DFT-PBE gives Ti5Al2C3 MAX phase (biaxially strained by -3% in the (0001) plane, cell otherwise fixed) an average nearest-neighbour interatomic distance of 2.225 angstrom, a shortest bond length from Al to its first coordination sphere of 2.845 angstrom and a longest Al–neighbour distance in the first coordination sphere of 2.982 angstrom. DFT-PBE gives ordered Sn0.5Si0.5O2 (Cmmm) (using the SnGeO4 cell parameters) (remark: doubtful) a calculated electronic band gap of 0.90 eV.